First-principles data

With rev-vdW-DF2, we obtain for HI adsorbed on Al-terminated RuAl(100) precovered with 13.0 O per nm² (1.07 nm² cell) (remark: the surface itself rearranges; the layer rearranges into a lower form than its reference; the layer has a lower arrangement that the search missed; may include a further rebuilding of the surface) an adsorbate I–H bond length of 1.64 Å.